HgZn7S6Te2 (P3m1), +3% biaxial strain in the (0001) plane, other dimensions held by PET-OMat-S+D3(BJ) (machine-learned potential) → elastic strain energy 16.66 meV atom⁻¹, mean in-plane stress σ∥ (positive = tensile) 3.712 GPa
Zr2CuZn (P4/mmm, No. 123) by GGA-PBEsol → minimum optical phonon frequency ω_min at the Γ point (imaginary modes negative) 118.0 cm⁻¹
LaRh2In3 (P6/mmm, No. 191) by PET-OMat-S (machine-learned potential) → cell volume per atom 22 Å³ per atom
CdZn3Hg2S5Se (Cm, No. 8), (001)-plane biaxial strain: +1.2% by r²SCAN → minimum optical phonon frequency ω_min at the Γ point (imaginary modes negative) 14.28 cm⁻¹
Ca2Rh3Zn (R-3m, No. 166) by HSE → calculated band gap 0.0 eV
SnMoS4 (Cm) by HSE → near-Fermi-level density of states (DOS, window half-width ≈ 0.2 eV) 0.245 states/eV per atom
KLaTi2O6 (C2/m, No. 12) by CAM-B3LYP+SOC → calculated band gap 8.2 eV
La2AuCu (P4/mmm, No. 123) by GGA-PBEsol → minimum optical phonon frequency ω_min at the Γ point (imaginary modes negative) 63.53 cm⁻¹
ordered GaP0.75As0.25 (P3m1, No. 156), (11-20)-plane biaxial strain: +0.5% by r²SCAN → lattice parameter a 3.892 angstrom, c lattice constant 12.86 angstrom, ρ 4.413 g/cm³, average nearest-neighbor distance ⟨dNN⟩ 2.380 angstrom, shortest bond length from P to its first coordination sphere 2.374 angstrom, maximum distance from P to its first-shell neighbors 2.382 angstrom
SrAl2S2Se2 (Cccm, No. 66) by GGA-PBEsol → transverse acoustic velocity vT in polycrystalline form 2.542 km s⁻¹, elastic-constant Debye temperature TD 289.2 K
InGaPSb (P3m1, No. 156) by LDA → near-Fermi-level density of states (DOS, window half-width ≈ 0.2 eV) 0.146 states/eV per atom
KNa2YCl6 (R3, No. 146) by LDA → calculated smallest direct gap 5.261 eV